Computed values

| Compound | Symmetry | Case | Theory | Remark | Change in the work of rigid separation from the pure host value, per scandium atom [eV] | Ideal cleavage strength (rigid separation, estimated at the opening where the r2SCAN stress peaks) [GPa] | Relative change in maximum cleavage stress with respect to the pristine crystal, estimated at the separation where the r²SCAN traction peaks [%] |
|---|---|---|---|---|---|---|---|
| Rh | Fm-3m, No. 225 | (111) cleavage with Sc replacing Rh atoms at the fracture plane, Sc coverage 4.0 atoms nm⁻² or 1 per 4 primitive 1×1 cells, no net cell charge, cleavage through a 2.19 Å interlayer gap | RPBE on rescaled r2SCAN geometries | not checked against measurements; may be of another magnetic state | -0.06 | 27.6 | -7.5 |
| CoSi2 | Fm-3m, No. 225 | (111) cleavage with Sc replacing Co atoms at the fracture plane, fluorite-type structure, 2.05 Sc per nm² (1 per 4 primitive surface cells), charge-neutral cell, cleaved between atomic planes 1.53 Å apart, Si-terminated on both sides | PBEsol on rescaled r2SCAN geometries | not checked against measurements | -1.19 | 27.0 | -7.6 |